DFT results

We ran DFT (PBEsol) on Fr2TeCl6 (space group Fm-3m) and found that its formation energy is -1.35 eV/atom.

We ran HSE06 hybrid DFT on Mn$_{3}$S$_{2}$Se (space group P6$_{3}$mc) (remark: doubtful: it includes the strain energy of another functional's geometry) and found that its formation energy is -1.10 eV/atom.

We ran r²SCAN+SOC on In5Ga3Bi8 (space group C2/m) (remark: doubtful: it includes the strain energy of another functional's geometry) and found that its formation energy is 0.05 eV/atom.

When Pb$_{3}$Te$_{4}$ (space group R$\bar{3}$m) is calculated with HSE06 hybrid DFT (remark: doubtful: it includes the strain energy of another functional's geometry), the formation energy is -0.24 eV/atom.

We ran r²SCAN+SOC on Zn$_{2}$Hg$_{3}$S$_{2}$Te$_{3}$ (space group Imm2) (remark: doubtful: it includes the strain energy of another functional's geometry) and found that its formation energy is -0.40 eV/atom.

When IrCs$_{2}$F$_{5}$ (space group P4/mmm) is calculated with r2SCAN meta-GGA, the formation energy is -2.35 eV/atom.

We ran r²SCAN+D3(BJ) on TaPtS4 (space group P2/m) and found that its formation energy is -0.76 eV/atom.

When Pt3NiTe8 (space group R-3m) is calculated with r²SCAN+D3(BJ), the formation energy is -0.35 eV/atom.

We ran PET-OMAD-S (machine-learned potential) on CaLi (space group Pm-3m) and found that its formation energy is 0.01 eV/atom.

We ran r2SCAN meta-GGA on Mg4Hg2SeTe5 (space group Cm) and found that its formation energy is -0.80 eV/atom.

We ran RPA@r²SCAN on Cs2NaNF6 (space group Fm-3m) and found that its formation energy is -1.57 eV/atom.

We ran r²SCAN+rVV10 on CuNb2O6 (space group P42/mnm) and found that its formation energy is -2.41 eV/atom.

When SnPt$_{2}$Si (space group P2$_{1}$/m) is calculated with r2SCAN meta-GGA, the formation energy is -0.62 eV/atom.

We ran AM05 on AgPd$_{2}$Mg (space group Fm$\bar{3}$m) and found that its formation energy is -0.42 eV/atom.

We ran r²SCAN+rVV10 on NbWCu2Rh2 (space group Imm2) (remark: doubtful: it includes the strain energy of another functional's geometry) and found that its formation energy is 0.05 eV/atom.

When Y2Ni3RhB4C2 (space group C222) is calculated with TM (remark: doubtful: it includes the strain energy of another functional's geometry), the formation energy is -0.57 eV/atom.

When Mn3Fe2Ni (space group I4/mmm) is calculated with r2SCAN meta-GGA, the formation energy is 0.06 eV/atom.

We ran DFT (PBEsol) on Ca3HfCrO7 (space group I4mm) and found that its formation energy is -2.90 eV/atom.

We ran MACE-MPA-0 (machine-learned potential) on PdCo$_{5}$ (space group P$\bar{3}$m1) and found that its formation energy is 0.08 eV/atom.

When CaRbSbCl$_{6}$ (space group P312) is calculated with PET-OMat-S (machine-learned potential), the formation energy is -1.84 eV/atom.

When CrGaInScO$_{6}$ (space group R3) is calculated with r2SCAN meta-GGA, the formation energy is -2.50 eV/atom.

When TiLa$_{2}$MgO$_{6}$ (space group R$\bar{3}$) is calculated with HSE06 hybrid DFT, the formation energy is -3.45 eV/atom.

When Sr2P2O5 (space group Immm) is calculated with PBEsol+D3 (remark: doubtful: it includes the strain energy of another functional's geometry), the formation energy is -1.97 eV/atom.

When MgZn3Se2Te2 (space group Cmm2) is calculated with PET-MAD-S 1.6 (machine-learned potential), the formation energy is -0.84 eV/atom.